First-principles data

r2SCAN+rVV10 predicts that a freestanding (001)-oriented HfO₂ thin film 4 cation layers thick, cut from the ferroelectric orthorhombic Pca2_1 phase (polar axis c, 1×2 cell, with 1 × (O²⁻ added on the positive face and O²⁻ taken off on the negative face) per 52 Å² cell) (remark: not checked against measurements; it may have no barrier to the lower form; only metastable; the k-mesh can miss a band edge) has an electron affinity (from the bulk band edge, polarization's positive face) of 2.28 eV and an electron affinity (from the bulk band edge, polarization's negative face) of 3.17 eV.
rev-vdW-DF2 predicts that the band of the Hf-O stretch of OH bonded to Hf (mixed with the bend of OH bonded to Hf; the 3rd highest in wavenumber of 3 such; 2 modes per cell) at the reacting site before the step Hf-O-H* + TiCl4 → Hf-O-TiCl3* + HCl (earlier: HfCl4 binds at O-H and loses Cl as HCl, then H2O replaces the grafted group's Cl with OH, releasing HCl (three times)) on Q³ α-cristobalite SiO₂(101) surface (4.9 SiOH nm⁻²) (1.6 nm² cell) (remark: not checked against measurements) has an infrared intensity (per cell, field normal to the surface) of 5.3 km/mol.
rev-vdW-DF2//r2SCAN+rVV10 gives the reaction H(g) + F* → HF(g) (abstraction by a radical) at a surface Si atom on fluorine-covered silicon (111) surface (1.15 nm² cell) (remark: not checked against measurements) an adsorption energy before reaction (negative if bound) of -0.05 eV, a reaction energy (from the separated reactants to the adsorbed products, before desorption) of -0.64 eV and a desorption energy of the gaseous product of 0.25 eV.